Simulation summary

orthorhombic ordered In0.25Ga0.75As0.5Sb0.5 in Cmm2, No. 35 by PET-OMAD-S (machine-learned potential) → heat of formation -0.16 eV per atom
monoclinic ordered SrSnSe1.5S0.5 in Cm, No. 8 by PET-OMAD-S (machine-learned potential) → heat of formation -1.29 eV per atom